First-principles data

Q: What does r2SCAN ΔSCF on r2SCAN+rVV10 geometries give for a C atom (in C4H10Al; bonded to 3 H and C; one of 2 alike) of reacted AlEt3 (split into C4H10Al (on Hf and O) and C2H5 (on Hf)) on HfO2(001) (monoclinic, clean surface) (θ = 0.95 nm⁻²) (remark: not checked against measurements; the surface is metastable, as it has a lower form; other products may be lower)?
A: The C 1s binding energy shift relative to C bonded to 3 H and C in gas-phase AlEt3 is -0.62 eV, the initial-state part of the C 1s binding-energy shift relative to C bonded to 3 H and C in gas-phase AlEt3 is 0.44 eV and the final-state relaxation contribution to the C 1s core-level binding-energy shift vs. gaseous AlEt3 (C bonded to 3 H and C) is -1.06 eV.